Crystal & Space group & Case & Theory & Length of lattice vector a [Å] & Cell parameter along the c axis [Å] & Mean dopant–neighbour distance over the 12 closest atoms [Å] & Relative variation of the volume per atom [%] \\
\hline
SrCuSb & P6₃/mmc & Lu at the Sr position, Lu doping level: 12.5% & r²SCAN & 4.481 & 8.764 & 3.304 & -2.895 \\